{"formula": "La2Zr2O7 (110) (Fd-3m) on a Sb2TeSe2 (0001) (R3m) substrate", "xc": "r2SCAN+rVV10 with HSE06 band edges", "valence band lineup (La2Zr2O7 measured from Sb2TeSe2) [eV]": -1.71, "conduction band lineup (La2Zr2O7 measured from Sb2TeSe2) [eV]": 3.33}
{"formula": "interface between Fe (110) and MoB (112)", "xc": "r2SCAN+rVV10", "work of interfacial separation per unit area [J m-2]": 4.59, "min(W_sep, 2γ_metal) [J m-2]": 4.59, "Young contact angle θY [°]": 52, "film–substrate separation [Å]": 1.65}
{"formula": "Sb in place of Ge at the interface of NiGe(212) on Ge(001)", "case": "1.55×10¹⁴ per cm²", "xc": "HSE06", "remark": "the contact is strongly strained; the reference site may not be converged; an idealized interface; the same calculation in r2SCAN failed its lab check", "impurity energy at the interface relative to the Ge interior [eV]": -1.17, "bulk-to-interface segregation energy ΔE_seg (NiGe bulk reference) [eV]": -0.49, "partition energy ΔE_part (NiGe − Ge) [eV]": -0.68}
{"formula": "Mn5Ge3 (10-10) (P63/mcm)/AlInP2 (100) (P-4m2) [zincblende (110)] stack", "xc": "r2SCAN+rVV10", "minimum interfacial distance [Å]": 2.29, "interface dipole [eV]": -0.13}